First-principles data

Al(C2H5)3 adsorbed on the CH3O-precovered Al-terminated Al3Ta(110) surface (8.6 CH3O/nm²), 1.4 nm² cell by RPBE//rev-vdW-DF2 (remark: the same calculation in rev-vdW-DF2 missed its lab check on clean surfaces; an adsorbed state may be short-lived; it may split as it lands; the layer has a lower arrangement that the search missed; it binds differently on the clean surface) → ΔE_ads relative to the clean surface (positive = weaker adsorption) 0.42 eV
amorphous gallium zinc oxide with an atomic Ga:Zn ratio of 1:1, O atom (bonded to 2 Ga and 2 Zn; to 2 Ga and 1 Zn without the defect; 3.04 Å from the defect) at an O vacancy (charge 0; the missing O was bonded to 2 Ga and 1 Zn; nearest metals Ga at 1.4 Å, Zn at 1.8 Å, Ga at 2.0 Å, Zn at 3.1 Å and Zn at 3.2 Å) by r2SCAN (remark: not checked against measurements; a learned potential made the glass; with the core hole its sign may differ) → initial-state contribution to the O 1s binding energy shift from the average over O atoms in the defect-free film 0.60 eV, initial-state O 1s core-level binding energy shift relative to the same atom in the defect-free structure 0.58 eV
AlN(0001) with three F for every four top Al atoms, after adsorption of 4.0 HF per nm², 1.00 nm² cell by HSE06//r2SCAN+rVV10 (remark: a rebuilt layer, which a real surface needn't reach; the polar slab has an unscreened field) → shift of the vacuum level from the unmodified surface, relative to the potential deep in the slab 0.57 eV
wurtzite ZnO (P63mc), Cu on Zn's site next to Si on Zn's site, charge +2, spin 1/2, about C1 symmetry, nucleus: Zn with 4 O at 1.96 to 2.00 Å, 3.18 Å from the atom with the most spin by PBEsol on HSE06 geometries → ⁶⁷Zn quadrupolar coupling constant CQ 6.15 MHz, site spin magnetisation (Voronoi-cell integration) 0.013 electrons
gas-phase reaction Zr(OH)F3 + H2O → Zr(OH)2F2 + HF by transition-state theory with Eckart tunneling on r2SCAN-D4//ωB97X-D3(BJ) (remark: the same calculation in ωB97M-V missed its lab check on rates) → log10 rate constant (cm3 molecule-1 s-1, 100 °C, high-P limit) -16.2, log10 rate constant (cm3 molecule-1 s-1, 200 °C, high-P limit) -14.7, log10 rate constant (cm3 molecule-1 s-1, 300 °C, high-P limit) -13.8, log10 rate constant (cm3 molecule-1 s-1, 400 °C, high-P limit) -13.4
otherwise H-covered Si(111), reaction AsH2C(CH3)3(g) → AsHC(CH3)3* + H* (dissociative adsorption) at two neighbouring top atoms (bare Si and bare Si), 1.15 nm² cell by RPBE//r2SCAN+rVV10 (remark: r2SCAN+rVV10 missed its lab check on barriers) → Ea (relative to the adsorbed state) 0.05 eV, relative energy of the transition state (zero = separated reactants) -0.38 eV, activation energy of the reverse reaction 1.45 eV
gas-phase dissociative electron attachment e⁻ + Cu(dmae)2 → Cu(dmae) + dmae⁻, dmae: 2-dimethylaminoethoxo by PBE0-D3(BJ)//ωB97X-D3(BJ) (remark: not checked against measurements) → Eth (thermochemical, 0 K) 2.02 eV
monoclinic HfO2(-111) after fluorination to a coverage of 18.3 F/nm², one impact of a neutral 25 eV Ar atom, incident along the normal, on a line that passes 1.88 Å from F 1.8 Å above the top and 1.18 Å from F 1.2 Å above the top, slab at 0 K, at the moment of the greatest force on the projectile by r2SCAN molecular dynamics (remark: the total energy wasn't well conserved; one trajectory, not a mean) → Ek(projectile) 15.34 eV
wurtzite gallium mononitride (No. 186), complex of a magnesium substitutional on gallium and a magnesium substitutional on gallium, charge -1, spin 1/2, about Cs symmetry, nucleus: Ga with 4 N at 1.92 to 1.97 Å, 4.53 Å from the atom with the most spin, mean of 2 alike by PBEsol on HSE06 geometries (remark: the isotropic part lacks core polarization) → isotropic hyperfine parameter a(⁶⁹Ga) -14.0 MHz, b(⁶⁹Ga) (axial hf term, A∥ = a + 2b) 1.34 MHz
N2O* dissociation to N2* and O* on the Ir(111) surface with 1.9 preadsorbed EtCp ligands per nm², 1.61 nm² cell by r2SCAN+rVV10//rev-vdW-DF2 (remark: the same calculation in rev-vdW-DF2 missed its lab check on clean surfaces' barriers; no saddle was found on the path) → proposed-path barrier height above the adsorbed initial state 0.00 eV, maximum energy along the proposed path relative to the separately adsorbed products 2.11 eV, E_max(proposed path) − E(gas-phase reactant) -1.05 eV
InP (F-43m), Ni on In's site at the In core of the 30° Shockley partial, Burgers vector 1/6⟨112⟩, line along ⟨110⟩, glide plane (111), core structure: glide set, with its core atoms paired along the line, one defect per 16.7 Å of line by dielectric-dependent r2SCAN hybrid on r2SCAN geometries (remark: the same calculation in r2SCAN missed its lab check in Si) → binding energy to the dislocation, positive if they attract, Fermi level 65% of the way up the gap, charge 0 at the core and -1 in the bulk 0.59 eV
a Si dangling bond (backed by three Si) with added S near the interface of SiO2 on Si0.75Ge0.25(001) strained to Si, 0.8 Å into the Si0.75Ge0.25 from interface 2 by HSE06 (remark: one site in one model; the passivant also bonds to other atoms; the defect moves or rebonds away from this site) → net magnetic moment (spin only) in charge state +1 0.00 μ_B, shortest interatomic distance from the S atom to a bonded neighbour, Si, charge state +1 2.145 Å, q_IAO(S), charge state +1 -0.38 e
HF/Ge(100) at a coverage of 6.3 HF per nm² (starting from the clean p(2×2) buckled-dimer surface), recoil ejection of GeF2 from the surface, kick along the outward normal to the group GeF2 as a whole, which has 2 Ge-Ge bonds to the surface and whose Ge lies 3.38 Å below the highest atom, 1.28 nm² cell at 0 K, one trajectory after a recoil of 3.928 eV by r2SCAN molecular dynamics → restoring force on the GeF2 group at t = 20.8 fs 2.27 eV/Å, restoring force on the GeF2 group at t = 43.3 fs 2.57 eV/Å, restoring force on the GeF2 group at t = 76.3 fs 2.21 eV/Å, restoring force on the GeF2 group at t = 142.3 fs 0.42 eV/Å, restoring force on the GeF2 group at t = 239.8 fs -0.21 eV/Å, restoring force on the GeF2 group at t = 314.8 fs 0.03 eV/Å
pristine GaAs(110), F atom (bonded to Ga of the surface; F-surface Ga 1.77 Å) of reacted NF3 (split into FN (on As and Ga) and 2 × F (on Ga)), coverage 0.74 per nm² by r2SCAN+rVV10 (remark: other products may be lower) → z − z(top heavy atom of the adsorbate-free surface) 1.0 Å
all-amorphous Al2O3-on-InGa3Zn2O8 stack, O atom (bonded to 1 Ga at 1.74 Å and 1 Zn at 1.81 Å with an angle of 123°; 4.0 Å from the defect's centre; 0.8 Å into the amorphous InGa3Zn2O8 from the interface) at N on O's site with added H (charge +6; 1.6 Å into the amorphous InGa3Zn2O8 from the interface) in a stack by HSE06 ΔSCF (remark: atoms' shifts narrowly missed their lab check; one small model of the interface; includes a wider rearrangement of the stack; an unsure alignment) → O 1s binding energy shift relative to the average inside the defect-free amorphous InGa3Zn2O8 -0.05 eV
monoclinic gallium sesquioxide, complex of a calcium substitutional on gallium and a carbon substitutional on oxygen, charge 0, spin 1/2, on the O site with 3 Ga at a mean 1.91 Å and the Ga site with 6 O at a mean 2.00 Å, about C1 symmetry, nucleus: O with 3 Ga at 1.84 to 1.91 Å, 2.93 Å from the atom with the most spin by r2SCAN on HSE06 geometries → ¹⁷O CQ 6.45 MHz, site spin magnetisation (Voronoi-cell integration) 0.027 electrons